DFT results

crystal; symmetry; system; theory; remark; result
amorphous InGa3Zn2O8 with an amorphous Al2O3 overlayer; -; "Al atom (bonded to 5 O at 1.79 to 2.12 Å; bonded to the added O; 2.7 Å into the amorphous Al2O3 from the interface) at interstitial O (charge 0; 2.9 Å into the amorphous Al2O3 from the interface) in a stack"; HSE06 ΔSCF; "atoms' shifts narrowly missed their lab check; one small model of the interface; includes a wider rearrangement of the stack; the frozen core made Al's shifts 12% off in test molecules"; Al 2p core-level shift with respect to the mean binding energy in the interior of a-Al2O3 without the defect -0.07 eV
SiO2 on polar-face Al0.25Ga0.75N; -; "Al atom (bonded to 1 F at 1.67 Å and 3 N at 1.86 to 1.89 Å; bonded to the added F; 0.9 Å into the Al0.25Ga0.75N from the interface at the metal face (0001) of Al0.25Ga0.75N) at a Ga dangling bond (backed by three N) with added F (charge 0; at the interface at the metal face (0001) of Al0.25Ga0.75N) in a stack"; r2SCAN ΔSCF on HSE06 geometries; "atoms' shifts narrowly missed their lab check; one small model of the interface; the passivant doesn't stay bonded at the defect; the defect has rebonded away from its first site; the frozen core made Al's shifts 12% off in test molecules"; Al 2p chemical shift relative to the same atom in the absence of the defect -1.01 eV
Al2O3 on (0001)-oriented Al0.25Ga0.75N; -; "Al atom (bonded to 1 H at 1.78 Å, 3 O at 1.83 to 2.17 Å and 1 N at 1.91 Å; 1.9 Å from the defect's centre; 1.1 Å into the amorphous Al2O3 from the interface at the N face (000-1) of Al0.25Ga0.75N) at an O vacancy (charge 0; 1.7 Å into the amorphous Al2O3 from the interface at the N face (000-1) of Al0.25Ga0.75N) in a stack"; HSE06 ΔSCF; "atoms' shifts narrowly missed their lab check; one small model of the interface; the glass has partly ordered; atoms move off their sites; a bond of the stack has broken; the frozen core made Al's shifts 12% off in test molecules; includes this model's interface dipole"; Al 2p BE shift (reference: mean line position inside defect-free Al0.25Ga0.75N) 1.70 eV
amorphous Al2O3 film on a monolayer of MoS2; -; "Al atom (bonded to 4 O at 1.71 to 1.86 Å; 1.7 Å from the defect's centre; 1.9 Å into the amorphous Al2O3 from the interface) at an O dangling bond (backed by two Al) (charge -1; 1.6 Å into the amorphous Al2O3 from the interface) in a stack"; HSE06 ΔSCF on HSE06+D3(BJ) geometries; "atoms' shifts narrowly missed their lab check; one small model of the interface; the frozen core made Al's shifts 12% off in test molecules"; Al 2p core-level shift with respect to the mean binding energy in the interior of a-Al2O3 without the defect -1.66 eV
amorphous InGaZnO4 with an amorphous Al2O3 overlayer; -; "Al atom (bonded to 4 O at 1.71 to 1.78 Å; 4.9 Å from the defect's centre; 0.9 Å into the amorphous Al2O3 from the interface) at an O vacancy with added H (charge +3; 2.1 Å into the amorphous InGaZnO4 from the interface) in a stack"; PBEsol ΔSCF on HSE06 geometries; "atoms' shifts narrowly missed their lab check; one small model of the interface; includes a wider rearrangement of the stack; an unsure alignment; atoms move off their sites; the passivant doesn't stay bonded at the defect; the frozen core made Al's shifts 12% off in test molecules"; "Al 2p chemical shift relative to the same atom in the absence of the defect 0.38 eV; initial-state component of the Al 2p CLS vs. the same atom in the defect-free cell 0.40 eV; final-state contribution to the Al 2p core-level shift relative to the same atom without the defect -0.02 eV"
Al2O3 on Si(001); -; "Al atom (bonded to 4 O at 1.75 to 1.79 Å; 3.2 Å from the defect's centre; 1.7 Å into the amorphous Al2O3 from the interface) at a Si dangling bond (backed by two Si and one O) with P in place of the Si (charge -1; spin moment 1 μB; 0.8 Å into the Si from the interface) in a stack"; PBEsol ΔSCF on HSE06 geometries; "atoms' shifts narrowly missed their lab check; one small model of the interface; the mean of any spin-split line; includes a wider rearrangement of the stack; the frozen core made Al's shifts 12% off in test molecules"; Al 2p core-level shift with respect to the mean binding energy in the interior of a-Al2O3 without the defect -1.33 eV
monoclinic HfO2(001) film with Ti3AlC(001) top and bottom electrodes; -; "Al atom (bonded to 1 F at 1.90 Å and 8 Ti at 2.65 to 3.16 Å; bonded to the added F; 4.1 Å into the electrode from the electrode's outer plane) at interstitial F (4.1 Å into the electrode from the electrode's outer plane) in a stack"; PBEsol ΔSCF on r2SCAN geometries; "atoms' shifts narrowly missed their lab check; one small model of the interface; the stack's own moments are left out; the frozen core made Al's shifts 12% off in test molecules"; "Al 2p chemical shift relative to the same atom in the absence of the defect 0.77 eV; initial-state component of the Al 2p CLS vs. the same atom in the defect-free cell 0.76 eV; final-state contribution to the Al 2p core-level shift relative to the same atom without the defect 0.01 eV"
amorphous Al2O3 on amorphous SiO2; -; "Al atom (bonded to 1 H at 1.65 Å and 3 O at 1.71 to 1.74 Å; bonded to the added H; 2.3 Å into the amorphous Al2O3 from the interface) at an O vacancy with added 2 H (charge +2; 3.0 Å into the amorphous Al2O3 from the interface) in a stack"; PBEsol ΔSCF on HSE06 geometries; "atoms' shifts narrowly missed their lab check; one small model of the interface; the frozen core made Al's shifts 12% off in test molecules"; "Al 2p chemical shift relative to the same atom in the absence of the defect 1.10 eV; initial-state component of the Al 2p CLS vs. the same atom in the defect-free cell 1.30 eV; final-state contribution to the Al 2p core-level shift relative to the same atom without the defect -0.20 eV"
monoclinic ZrO2; P21/c; Al on Zr's site next to Ga on Zr's site, charge -2, atom: Al with 6 O at 1.87 to 2.24 Å, part of the defect; PBEsol ΔSCF on r2SCAN geometries; such values missed their lab check, which had only other elements; Al 2p core-level shift with respect to Al_Zr in the -1 charge state -0.37 eV
Si3N4 on polar-face Al0.25Ga0.75N; -; "Al atom (bonded to 3 N at 1.76 to 1.89 Å; 2.2 Å from the defect's centre; 1.0 Å into the Al0.25Ga0.75N from the interface at the N face (000-1) of Al0.25Ga0.75N) at an N vacancy (charge +3; 3.3 Å into the Al0.25Ga0.75N from the interface at the N face (000-1) of Al0.25Ga0.75N) in a stack"; HSE06 ΔSCF; "atoms' shifts narrowly missed their lab check; one small model of the interface; the frozen core made Al's shifts 12% off in test molecules; not converged with the cell's size"; Al 2p BE shift (reference: mean line position inside defect-free Al0.25Ga0.75N) 1.20 eV
zircon-type HfSiO4; -; vacancy-Al pair (VO–AlSi), charge +1, atom: Al with 4 O at 1.71 to 1.99 Å, part of the defect; r2SCAN ΔSCF; such values missed their lab check, which had only other elements; "Al 2p core-level shift with respect to Al_Si in the -1 charge state 1.46 eV; initial-state contribution to the Al 2p core-level shift relative to substitutional Al on the Si site in charge state -1 1.49 eV; final-state contribution to the Al 2p core-level shift relative to Al on the Si site in charge state -1 -0.03 eV"
4H-SiC; -; Si-Al pair (SiC–AlSi), 4H polytype, charge +1, on the Si site with 4 C at 1.88 to 1.89 Å and the C site with 4 Si at 1.89 Å, atom: Al with 4 C at 1.92 to 2.25 Å and 4 Si at 2.47 to 2.57 Å, part of the defect; HSE06 ΔSCF on r2SCAN geometries; such values missed their lab check, which had only other elements; Al 2p core-level shift with respect to Al_Si in the -1 charge state 1.77 eV